Computed values

| Crystal | Space group | experiment | Method | Remark | Formation enthalpy [eV per atom] |
|---|---|---|---|---|---|
| monoclinic MgMoO<sub>4</sub> | C2/c, no. 15 | MgMoO4 (C2/m): formation enthalpy -329.9 kcal/mol (298 K) | rVV10 | - | -2.45 |
| orthorhombic Cu<sub>2</sub>GeTe<sub>3</sub> | Imm2, no. 44 | Cu2GeTe3 (phase not stated): formation enthalpy -92 kJ/mol (298 K, EMF) | MS-B86bl | doubtful: it includes the strain energy of another functional's geometry | -0.08 |
| orthorhombic KRbPdH<sub>2</sub> | Cmcm, no. 63 | - | r2SCAN+D3(BJ) | - | -0.30 |
| orthorhombic La<sub>2</sub>Au<sub>2</sub>Zn<sub>4</sub>InGa | C222, no. 21 | - | SG4 | - | -0.47 |
| rhombohedral Mg<sub>3</sub>ZnSe<sub>4</sub> | R-3m, no. 166 | - | GGA-PBEsol | - | -1.03 |
| tetradymite (Bi<sub>2</sub>Te<sub>2</sub>S) | R-3m, no. 166 | - | RPA@r2SCAN | - | -0.35 |
| rhombohedral Ba<sub>4</sub>N<sub>2</sub>HI | R-3m, no. 166 | - | r2SCAN meta-GGA | - | -0.99 |
| monoclinic Mg<sub>2</sub>ZnSSeTe | C2, no. 5 | - | r2SCAN meta-GGA | - | -1.17 |
| Ag2B | Pnnm | - | optB88-vdW | doubtful: it includes the strain energy of another functional's geometry | 0.80 |
| NaCl-type MgSe | - | formation enthalpy -272 kJ/mol, or -1.41 eV/atom (NaCl type (B1), 298 K) | MACE-MPA-0+D3(BJ) (machine-learned potential) | - | -1.33 |
| NaBaSb | P4/nmm | - | vdW-DF3-opt2 | - | -0.89 |
| trigonal Li<sub>3</sub>Lu<sub>2</sub>ScS<sub>6</sub> | P-31m, no. 162 | - | GGA-PBEsol | - | -1.83 |